Computed values

Mg2Ge2As3P [C2]
functional: HSEsol
remark: doubtful: it includes the strain energy of another functional's geometry
mixing enthalpy with respect to I-42d MgGeP2 and I-42d MgGeAs2: 2.004 meV/atom